Simulation summary

ordered Ta₃Al₀.₅Ga₀.₅ [C2/m], superlattice with a 2 + 2 repeat / r²SCAN / density: 14.22 g/cm³ / mean distance to the nearest neighbour: 2.775 Å / lattice constant a: 9.530 Å / lattice constant b: 6.213 Å / lattice constant c: 9.324 Å / β of the conventional cell: 90.02 °
AgLa₄MgPb₂ [P4/nmm], superlattice with a 2 + 2 repeat / r²SCAN / density: 7.420 g/cm³ / mean distance to the nearest neighbour: 3.408 Å / lattice constant a: 5.595 Å / lattice constant c: 15.76 Å / mean distance from Ag to its 8 nearest neighbours: 3.399 Å / mean distance from Mg to its 8 nearest neighbours: 3.444 Å